Si on C's site near the interface of nitrided SiO2 on the polar faces of 4H-SiC, 0.7 Å into the 4H-SiC from interface 1, the Si face, (0001), of 4H-SiC against nitrided SiO2, at a site bonded to 4 Si by r2SCAN (remark: one site in one model; includes a wider rearrangement of the stack; its rebonding leaves an atom further out short of a bond; the same calculation in HSE06 missed its lab check) => effective correlation energy U_eff at charge state +2 0.69 eV